Q: What does r²SCAN+rVV10 give for Ni 6-atom cluster on α-cristobalite SiO2(101) with 4.9 F per square nanometre (lowest-energy structure found, unreacted with the surface) (remark: this method missed its lab check; rests on an intact structure that is metastable against reacting with the surface)?
A: The formation energy per atom with respect to bulk metal is 2.26 eV, the Eb = (E_slab + n E_atom − E_cluster/slab)/n is 2.59 eV, the E_4 + E_2 − EN (adsorbed clusters, N the total number of atoms) is 3.22 eV and the E_3 + E_3 − EN (adsorbed clusters, N the total number of atoms) is 3.24 eV.